Simulation summary

Compound	Case	Theory	Remark	¹⁷O quadrupolar coupling constant C_Q [MHz]
low-density a-InGaZnO4 (ρ = 5.53 g/cm³)	O atom (bonded to 1 In, 1 Ga and 1 Zn; 2.78 Å from the defect) at an O vacancy holding two H (charge 0; as two H on metals; the missing O was bonded to 1 In and 2 Ga; nearest metals Ga at 1.6 Å, In at 2.2 Å, Ga at 2.5 Å, Zn at 2.9 Å and Ga at 3.6 Å)	LAK on r2SCAN geometries	such values missed their lab check; a learned potential made the glass	4.84